Simulation summary

180° ferroelectric domain wall parallel to (010) in the polar orthorhombic (Pca2_1) phase of ZrO2, Pbca-like wall (tetragonal pattern reversed, polar layers in register), +2% biaxial strain across the polar axis; GGA-PBEsol (remark: not checked against measurements); E_DW 25 mJ/m²; E_b for moving the whole wall by one step via oxygen crossing the cation plane 205.8 mJ/m²; change in polarisation across the wall, with O crossing the cation plane 139.0 μC/cm2
the 180° domain wall on (010) in polar orthorhombic (Pca21) HfO2, with the tetragonal pattern kept and the polar layers shifted by half a cell, strained across the polar axis by 0% along a and +3% along b; r2SCAN+rVV10 (remark: not checked against measurements); E_DW 344.3 mJ/m²; E_m of the whole wall for one step, with O retained in its cation tetrahedron 49.8 mJ/m²; field that eliminates the Peierls barrier for rigid wall motion at 0 K, with oxygen retained in its cation tetrahedron 3.5 MV/cm; change of P across the DW, with O remaining inside its cation tetrahedron 99.9 μC/cm2; interfacial expansion normal to the DW 6 pm
180° domain wall on the (31-40) plane in wurtzite ZnO, at +1% biaxial strain transverse to the polar axis, IDB* domain wall, kink-to-kink distance 3½ cells, step carried by the kinks already present; r2SCAN+rVV10 (remark: not checked against measurements); E_DW 189.2 mJ/m²; domain-wall sideways-motion barrier per unit area (entire wall advancing one step) 55.7 mJ/m²; lattice depinning field of the domain wall moving as a whole, 0 K 15 MV/cm; domain-to-domain polarization change, ΔP 161.4 μC/cm2
180° domain wall on the (11-20) plane in wurtzite ZnSe, armchair polarity-inversion boundary at -3% biaxial strain across the c axis; HSE06 on r2SCAN+rVV10 geometries (remark: not checked against measurements); E_DW 183.2 mJ/m²; domain-wall sideways-motion barrier per unit area (entire wall advancing one step) 144.9 mJ/m²
180° domain wall on the (10-10) plane in wurtzite AlN, zigzag polarity-inversion boundary (IDB*), +1% strain along both axes perpendicular to the polar axis; r2SCAN+rVV10 (remark: not checked against measurements); E_DW 244.4 mJ/m²; domain-wall sideways-motion barrier per unit area (entire wall advancing one step) 482.1 mJ/m²; lattice depinning field of the domain wall moving as a whole, 0 K 26 MV/cm; domain-to-domain polarization change, ΔP 260.3 μC/cm2
the 180° domain wall on (10-10) in wurtzite Al0.500Zn0.250Ti0.250N, the zigzag inversion boundary IDB*, one random arrangement of 216 sites; LDA on r2SCAN+rVV10 geometries (remark: not checked against measurements); E_DW 177 mJ/m²; mean ΔE_DW,mig (flat wall, single step) 284 mJ/m²
180° ferroelectric domain wall parallel to (010) in the polar orthorhombic (Pca2_1) phase of Hf0.911Si0.089O2, inverted tetragonal order, polar layers lined up across the wall, wall region of Pbca type, single disorder realization, 168 sites; PBEsol on r2SCAN+rVV10 geometries (remark: not checked against measurements); E_DW 18 mJ/m²
180° DW on (100) in tetragonal PbTiO3, equibiaxial strain of +2% transverse to the polar axis; r²SCAN (remark: not checked against measurements; the cell's two walls may interact); E_DW 232.1 mJ/m²; domain-wall sideways-motion barrier per unit area (entire wall advancing one step) 162.3 mJ/m²
180° ferroelectric domain wall parallel to (100) in the polar orthorhombic (Pca2_1) phase of Hf0.5Zr0.5O2, with the tetragonal pattern reversed and the polar layers in register, cations ordered in planes that alternate along c, at -2% biaxial strain across the polar axis; GGA-PBEsol (remark: not checked against measurements; the cell's two walls differ); E_DW 177.1 mJ/m²; E_b for moving the whole wall by one step via oxygen crossing the cation plane 51.7 mJ/m²
the 180° domain wall on (110) in tetragonal KNbO3, at -1% biaxial strain across the polar axis; r²SCAN (remark: not checked against measurements); E_DW 22.3 mJ/m²; domain-to-domain polarization change, ΔP 99.1 μC/cm2
the 180° domain wall on (21-30) in wurtzite GaN, an IDB* with a kink every 2½ cells, whose step moves those kinks, at +2% biaxial strain across the polar axis; HSE06 on r2SCAN+rVV10 geometries (remark: not checked against measurements); E_DW 313.6 mJ/m²; domain-wall sideways-motion barrier per unit area (entire wall advancing one step) 180.6 mJ/m²
180° domain wall on the (10-10) plane in wurtzite Al0.667Mg0.167Zr0.167N, IDB* zigzag inversion boundary, a single random decoration of 216 lattice sites; r2SCAN+rVV10 (remark: not checked against measurements); E_DW 171 mJ/m²; mean ΔE_DW,mig (flat wall, single step) 307 mJ/m²
180° domain wall on the (10-10) plane in wurtzite MgTe, zigzag polarity-inversion boundary (IDB*), +3% strain along both axes perpendicular to the polar axis; GGA-PBEsol (remark: not checked against measurements); E_DW 46.8 mJ/m²; domain-wall sideways-motion barrier per unit area (entire wall advancing one step) 109.7 mJ/m²; domain-to-domain polarization change, ΔP 79.3 μC/cm2
the 180° domain wall on (21-30) in wurtzite SiC, an IDB* with a kink every 2½ cells, whose step moves those kinks, at +4% biaxial strain across the polar axis; r²SCAN (remark: not checked against measurements); E_DW 423.2 mJ/m²; domain-wall sideways-motion barrier per unit area (entire wall advancing one step) 331.6 mJ/m²; domain-to-domain polarization change, ΔP 353.0 μC/cm2
180° domain wall on the (11-20) plane in wurtzite Ga0.567Sc0.433N, armchair IDB, one randomly generated alloy supercell, N = 240 sites; LDA on r2SCAN+rVV10 geometries (remark: not checked against measurements); E_DW 211 mJ/m²; mean ΔE_DW,mig (flat wall, single step) 138 mJ/m²
head-to-tail 90° domain boundary parallel to (101) in orthorhombic Hf0.75Zr0.25O2 (space group Pca21), a twin that exchanges a and c, by the operation (c,-b,a), cations ordered with one Zr in each 12-atom cell; r2SCAN+rVV10 (remark: not checked against measurements); E_DW 641.6 mJ/m²; E_m of the whole wall for one step, with O retained in its cation tetrahedron 71.5 mJ/m²; field that eliminates the Peierls barrier for rigid wall motion at 0 K, with oxygen retained in its cation tetrahedron 9.6 MV/cm; change of P across the DW, with O remaining inside its cation tetrahedron 75.0 μC/cm2; interfacial expansion normal to the DW 3 pm
the 180° domain wall on (010) in polar orthorhombic (Pca21) Zr0.75Hf0.25O2, with the tetragonal pattern reversed and the polar layers in register, which is locally Pbca, cations ordered with one Hf in each 12-atom cell; r2SCAN+rVV10 (remark: not checked against measurements); E_DW -26.4 mJ/m²; E_b for moving the whole wall by one step via oxygen crossing the cation plane 209.6 mJ/m²; field that removes the barrier for the whole wall to move at 0 K (with oxygen crossing the cation plane) 13 MV/cm; change in polarisation across the wall, with O crossing the cation plane 133.5 μC/cm2; interfacial expansion normal to the DW -3 pm
180° domain wall on the (31-40) plane in wurtzite ZnS, at +4% biaxial strain transverse to the polar axis, IDB* domain wall, kink-to-kink distance 3½ cells, step carried by the kinks already present; r2SCAN+rVV10 (remark: not checked against measurements); E_DW 133.6 mJ/m²; domain-wall sideways-motion barrier per unit area (entire wall advancing one step) 50.5 mJ/m²; lattice depinning field of the domain wall moving as a whole, 0 K 18 MV/cm; domain-to-domain polarization change, ΔP 116.5 μC/cm2
180° domain wall on the (10-10) plane in wurtzite MgSe, zigzag inversion domain boundary IDB*; r²SCAN (remark: not checked against measurements); E_DW 74.8 mJ/m²; domain-wall sideways-motion barrier per unit area (entire wall advancing one step) 177.9 mJ/m²; domain-to-domain polarization change, ΔP 100.4 μC/cm2
180° domain wall on the (10-10) plane in wurtzite Al0.926Mg0.037Hf0.037N, IDB* zigzag inversion boundary, a single random decoration of 216 lattice sites; r2SCAN+rVV10 (remark: not checked against measurements); E_DW 232 mJ/m²; mean ΔE_DW,mig (flat wall, single step) 482 mJ/m²
180° domain wall on the (21-30) plane in wurtzite CdS, at -3% biaxial strain transverse to the polar axis, IDB* domain wall, kink-to-kink distance 2½ cells, step carried by the kinks already present; r2SCAN+rVV10 (remark: not checked against measurements); E_DW 169.3 mJ/m²; domain-wall sideways-motion barrier per unit area (entire wall advancing one step) 86.4 mJ/m²; lattice depinning field of the domain wall moving as a whole, 0 K 22 MV/cm; domain-to-domain polarization change, ΔP 119.0 μC/cm2
the 180° domain wall on (10-10) in wurtzite Zn0.917Mg0.083O, the zigzag inversion boundary IDB*, one random arrangement of 216 sites; r2SCAN+rVV10 (remark: not checked against measurements); E_DW 182 mJ/m²; mean ΔE_DW,mig (flat wall, single step) 237 mJ/m²
the 180° domain wall on (010) in polar orthorhombic (Pca21) Hf0.821Ce0.179O2, with the tetragonal pattern reversed and the polar layers in register, which is locally Pbca, one random arrangement of 168 sites; r2SCAN on r2SCAN+rVV10 geometries (remark: not checked against measurements); E_DW -21 mJ/m²; mean barrier for the wall to move one step, held flat (with oxygen crossing the cation plane) 332 mJ/m²
180° domain wall on the (21-30) plane in wurtzite Al0.870Sc0.130N, IDB* with kinks 2.5 u.c. apart, migration step = shift of the existing kinks, one random sample, N = 216 sites; HSE06 on r2SCAN+rVV10 geometries (remark: not checked against measurements); E_DW 239 mJ/m²
180° domain wall on the (10-10) plane in wurtzite LiI, zigzag inversion domain boundary IDB*; LDA on r2SCAN+rVV10 geometries (remark: not checked against measurements); E_DW 29.1 mJ/m²; domain-wall sideways-motion barrier per unit area (entire wall advancing one step) 66.9 mJ/m²
180° ferroelectric domain wall parallel to (010) in the polar orthorhombic (Pca2_1) phase of Hf0.929Y0.036Nb0.036O2, inverted tetragonal order, polar layers lined up across the wall, wall region of Pbca type, single disorder realization, 168 sites; HSE06 on r2SCAN+rVV10 geometries (remark: not checked against measurements); E_DW -26 mJ/m²
180° domain wall on the (10-10) plane in wurtzite CuI, zigzag inversion domain boundary IDB*; r²SCAN (remark: not checked against measurements); E_DW 15.6 mJ/m²; domain-wall sideways-motion barrier per unit area (entire wall advancing one step) 118.6 mJ/m²; domain-to-domain polarization change, ΔP 52.3 μC/cm2
the 180° domain wall on (10-10) in R3c LiNbO3, the X wall, at +3% biaxial strain across the polar axis; LDA on r2SCAN+rVV10 geometries (remark: not checked against measurements; the cell's two walls differ); E_DW 121.4 mJ/m²; domain-wall sideways-motion barrier per unit area (entire wall advancing one step) 11.0 mJ/m²
180° DW on (100) in tetragonal BaTiO3, equibiaxial strain of -1% transverse to the polar axis; r2SCAN+rVV10 (remark: not checked against measurements); E_DW 14.2 mJ/m²; domain-wall sideways-motion barrier per unit area (entire wall advancing one step) 59.1 mJ/m²; domain-to-domain polarization change, ΔP 80.4 μC/cm2; interfacial expansion normal to the DW 1 pm; largest Bloch-like polar displacement in the wall 0.000 Å
180° domain wall on the (31-40) plane in wurtzite CuBr, array of kinks spaced 3.5 cells apart on an IDB*, wall moves as the kinks move; HSE06 on r2SCAN+rVV10 geometries (remark: not checked against measurements; the cell's two walls may interact); E_DW 195.3 mJ/m²; domain-wall sideways-motion barrier per unit area (entire wall advancing one step) 42.3 mJ/m²
180° domain wall on the (11-20) plane in wurtzite Al0.792Sc0.208N, armchair IDB, one randomly generated alloy supercell, N = 240 sites; r2SCAN on r2SCAN+rVV10 geometries (remark: not checked against measurements); E_DW 247 mJ/m²; mean ΔE_DW,mig (flat wall, single step) 221 mJ/m²
(11-20) 180° domain wall in R3c LiTaO3, Y wall, -3% biaxial strain perpendicular to the polar axis; r2SCAN+rVV10 (remark: not checked against measurements); E_DW 101.1 mJ/m²; domain-wall sideways-motion barrier per unit area (entire wall advancing one step) 55.1 mJ/m²; lattice depinning field of the domain wall moving as a whole, 0 K 7.1 MV/cm; domain-to-domain polarization change, ΔP 138.2 μC/cm2; interfacial expansion normal to the DW 1 pm; largest Bloch-like polar displacement in the wall 0.05 Å